First-principles data

formula & space group & functional & V/N [Å³/atom] \\
\hline
Si3Sn & Cm & PBEsol & 19.5 \\
Cu3AuCl4 & I4/mmm & PET-OMat-S (machine-learned potential) & 18.3 \\